DFT results

* gamma-Si3N4 (Fd-3m), at 20 GPa: vdW-DF calculated smallest direct gap 3.775 eV; vs lab value: Si3N4 (c (cubic), Fd-3m) at ambient pressure: band gap = 4.8 eV